Q: What does PBEsol ΔSCF on r2SCAN+rVV10 geometries give for a surface Ru atom (bonded to 9 Ru, and to Cl of the adsorbate; 1.2 Å below the adsorbate-free surface's top heavy atom) beside reacted HCl (split into Cl (on Ru) and H (on Ru)) on Ru(0001) with a quarter monolayer of atomic oxygen adsorbed at hcp hollows in a (2×2) arrangement (coverage 0.99 per nm²) (remark: other products may be lower)?
A: The Ru 3d5/2 core-level binding energy (CLBE, Fermi-level reference, aligned to one measured peak) is 279.65 eV and the Ru 3d5/2 relative binding energy (substrate line set to zero) is -0.34 eV.

Q: What does RPBE ΔSCF on r2SCAN+rVV10 geometries give for a surface Ru atom (bonded to 6 Al and 4 Ru, and to 3 C of the adsorbate; 0.3 Å above the adsorbate-free surface's top heavy atom) beside reacted thiophene (rearranged) on bare RuAl(110) surface (coverage 1.00 per nm²) (remark: its lab check passed, but had no case like this; its calibration, in a metal, may not carry over; other products may be lower)?
A: The Ru 3d5/2 core-level binding energy (CLBE, Fermi-level reference, aligned to one measured peak) is 279.23 eV.